Computed values

Within r2SCAN + spin-orbit coupling, holes in orthorhombic RuTe$_2$ (remark: The undoped crystal's own electrons and holes change the coefficient by 10 μV/K or more up to 10¹⁸ per cm³ at 600 K and up to 10¹⁹ at 900 K, and the second set's often at heavier doping and lower temperature too. Those values hang on the gap, and on giving electrons and holes the same relaxation time. r2SCAN usually makes a gap too narrow. HSE06 gives these bands a gap of 0.97 eV) is found to have a Seebeck coefficient at room temperature and a carrier concentration of 1e+18 cm⁻³ of 437 μV/K, a Seebeck coefficient at room temperature and a carrier concentration of 1e+19 cm⁻³ of 245 μV/K, a Seebeck coefficient at room temperature and a carrier concentration of 1e+20 cm⁻³ of 90 μV/K and a Seebeck coefficient at room temperature and a carrier concentration of 1e+21 cm⁻³ of 35 μV/K. Mobile electrons in double perovskite WCa$_3$O$_6$ was studied in HSE06 + spin-orbit coupling, where its Seebeck coefficient at room temperature and a carrier concentration of 1e+18 cm⁻³ equals -537 μV/K, its Seebeck coefficient at room temperature and a carrier concentration of 1e+19 cm⁻³ equals -342 μV/K, its Seebeck coefficient at room temperature and a carrier concentration of 1e+20 cm⁻³ equals -171 μV/K and its Seebeck coefficient at room temperature and a carrier concentration of 1e+21 cm⁻³ equals -82 μV/K.